DFT results

* Ca2AlBiO6 (R3): PBEsol strong-absorption edge at α = 10 × 10⁴ cm⁻¹ 2.319 eV, 589 nm reflectivity 22.13 %, index of refraction at 589 nm 2.759, absorption index k at 589 nm 0.206, index of refraction at 193 nm 2.978, absorption index k at 193 nm 0.769
* anatase TiO2 (I41/amd, no. 141): B3LYP computed bandgap 3.98 eV [measured: band gap = 3.2 eV (anatase)]
* rhombohedral LaLuP2 (R-3m, no. 166): MACE-MPA-0 (machine-learned potential) (remark: without LO-TO splitting) ω_max(Γ) 295 cm⁻¹
* cubic Au7Pb (Fm-3m, no. 225): PET-OMat-S (machine-learned potential) arithmetic mean of the Voigt and Reuss shear moduli 1.81 GPa, Young's modulus (Voigt–Reuss–Hill average) 5.39 GPa, elastic constant C11 105.6 GPa, elastic constant C12 104.4 GPa, elastic constant C44 3.63 GPa, Voigt-Reuss-Hill Poisson ratio ν_VRH 0.491
* hexagonal CoNi3Si2 (P-6m2, no. 187): PET-OMat-S (machine-learned potential) elastic constant C44 43.11 GPa, Voigt-Reuss-Hill Poisson ratio ν_VRH 0.385, polycrystalline longitudinal sound velocity 6.132 km s⁻¹, polycrystalline transverse sound velocity 2.648 km s⁻¹, θD from elastic constants 402.0 K
* trigonal ordered In0.625Ga0.375Se (P3m1, no. 156): r²SCAN+D3(BJ) volume per atom 27.7 Å³/atom
* triclinic C16H10ZnN4O2 (P-1, no. 2): rVV10 (remark: without LO-TO splitting) ω_max(Γ) 3123 cm⁻¹
* orthorhombic CaMn2NP (Cmcm, no. 63): PBEsol unit cell dimension a 3.565 Å, lattice constant b 10.30 Å, lattice parameter c 6.744 Å, ρ 5.229 g/cc, avg. NN distance rNN 2.019 Å